Calculated properties

compound  case  method  result
gaseous Mo(O)H⁺  triplet, cation of: hydridooxomolybdenum  ωB97X-D3(BJ)  Mo-O internuclear distance 1.604 angstrom; Mo-H internuclear distance 1.689 angstrom; angle subtended at Mo by H and O 106 deg
gaseous MoO2Cl2(SMe2)  name: dichloro(dimethyl sulfide)dioxomolybdenum  ωB97X-D3(BJ)  r(Mo-O) (center to ligand) 1.669 angstrom; shortest center-to-ligand Mo-Cl distance 2.280 angstrom; maximum Mo–Cl distance (central atom to ligand) 2.335 angstrom; Mo-S internuclear distance 2.590 angstrom; θ(Cl–Mo–Cl) 90 deg; θ_min(Cl–Mo–O) 104 deg
first intermediate in the aqueous cleavage of the Mo-O bond of MoO2(OH)-OMoO2OH (a cluster model of MoO3) by acetic acid  3 further explicit waters, etchant at 1 mol/L, a path on which the metal first binds the new group; at this point: with the bond whole and a new group other than water on the metal  B3LYP-D4/C-PCM  d(Mo–O) for the bond to the leaving group 1.971 angstrom
first transition state for Mo–O bond cleavage in MoO₂(OH)-OMoO₂OH (MoO₃ cluster model) by H₂SO₄ in water  3 further explicit waters, etchant at 1 mol/L, its parts already together, a path on which the metal first binds the new group; at this point: Mo-O forms  B3LYP-D4/C-PCM  d(Mo–O) for the bond to the leaving group 1.870 angstrom; magnitude of the imaginary vibrational frequency 66 cm-1; molybdenum–oxygen separation along the forming bond 3.042 angstrom; angle θ between the incipient bond and the bond to the leaving group (LG) 79 deg
gaseous MoO2Cl2(NMe3)  name: dichlorodioxo(trimethylamine)molybdenum  ωB97X-D3(BJ)  r(Mo-O) (center to ligand) 1.669 angstrom; shortest center-to-ligand Mo-Cl distance 2.285 angstrom; maximum Mo–Cl distance (central atom to ligand) 2.327 angstrom; Mo-N internuclear distance 2.338 angstrom; θ(Cl–Mo–Cl) 90 deg; θ_min(Cl–Mo–N) 81 deg
gaseous Mo(O)HCl2  -  PBE0-D3(BJ)  Mo-O bond distance, center to ligand 1.640 angstrom; Mo-H bond distance, center to ligand 1.664 angstrom; Mo-Cl bond distance, center to ligand 2.252 angstrom; IAO partial charge of the central Mo atom 1.23 e; Bader charge of the central Mo atom 2.02 e
gaseous MoO2Br⁺  singlet, cation of: bromodioxomolybdenum  ωB97X-D3(BJ)  r(Mo-O) (center to ligand) 1.636 angstrom; Mo-Br internuclear distance 2.323 angstrom; angle subtended at Mo by Br and O 109 deg; θ(O–Mo–O) 105 deg
gaseous MoO2Cl2(NMe3)⁻  doublet, anion of: dichlorodioxo(trimethylamine)molybdenum  ωB97X-D3(BJ)  r(Mo-O) (center to ligand) 1.713 angstrom; shortest center-to-ligand Mo-Cl distance 2.387 angstrom; maximum Mo–Cl distance (central atom to ligand) 2.402 angstrom; Mo-N internuclear distance 2.382 angstrom; θ(Cl–Mo–Cl) 92 deg; θ_min(Cl–Mo–N) 85 deg
second intermediate in the aqueous cleavage of the Mo-O bond of MoO2(OH)-OMoO2OH (a cluster model of MoO3) by HF with H3O⁺  3 further explicit waters, etchant at 1 mol/L, its parts already together, a path on which the metal first binds the new group; at this point: with the bond whole and a new group other than water on the metal  B3LYP-D4/C-PCM  d(Mo–O) for the bond to the leaving group 2.337 angstrom; Mo-F bond length (entering group) 1.890 angstrom; angle between the newly formed bond and the leaving-group bond 80 deg
gaseous MoO2⁻  quartet, anion of: molybdenum dioxide  ωB97X-D3(BJ)  r(Mo-O) (center to ligand) 1.736 angstrom; θ(O–Mo–O) 131 deg
transition state of the gas-phase silylation MoO2(acac)2 + Si2H6 → MoO2(SiH3)(acac) + SiH3OC(CH3)(CHC(CH3)(O))  singlet path; acac: acetylacetonate  ωB97X-D3(BJ)  r(Mo–O) for the bond being broken 2.18 angstrom; Mayer bond order of the breaking Mo–O bond 0.37; silicon–silicon separation in the breaking bond 2.37 angstrom; Si-Si Mayer bond order (breaking bond) 0.88; interatomic distance R(Mo-Si) of the incipient bond 3.20 angstrom; Mayer bond order of the developing molybdenum–silicon bond 0.24
gaseous MoO2Et⁺  singlet, cation of: ethyldioxomolybdenum  ωB97X-D3(BJ)  r(Mo-O) (center to ligand) 1.649 angstrom; r(Mo-C) (center to ligand) 2.056 angstrom; angle subtended at Mo by C and O 109 deg; θ(O–Mo–O) 110 deg